First-principles data

Br-substituted IrSi(011) (Si-terminated, one Si → Br, site depth 2.7 Å), crystal axes b, a, c in order of increasing length by RPBE on rescaled rev-vdW-DF2 geometries (remark: the same calculation in rev-vdW-DF2 missed its lab check on pure metals; a whole plane shifted sideways, so it may depend on the slab's size; reference state: a whole plane shifted sideways, so it may depend on the slab's size) => seg. energy (ref. like site at depth 4.5 Å, negative favors this site) 0.62 eV
cubic Rh [Fm-3m], Ca solute atom at an Rh lattice site, coherent TB on (111), by PBEsol on r2SCAN geometries (remark: not checked against measurements) => ΔE_seg (site adjacent to the fault plane, nearest position, negative = segregation favored) -0.085 eV, minimum segregation energy among sites near the fault, negative if attractive -0.104 eV
cubic Si [Fd-3m], Li in an interstitial site at the intrinsic (111) stacking fault, charge state +1 by r2SCAN (VASP) (remark: not checked against measurements) => minimum segregation energy over the fault sites (E_seg < 0 when bound) -0.146 eV
Al3Sc [Pm-3m], Si on Sc's site at the antiphase boundary on (111), with a shift of 1/2[1-10] by r2SCAN (VASP) (remark: not checked against measurements; the reference site may not be converged) => ΔE_seg (site adjacent to the fault plane, nearest position, negative = segregation favored) -1.030 eV, change in the fault energy per 1% of sites (of the Sc sites, estimated for a dilute random solution) -15.3 mJ/m²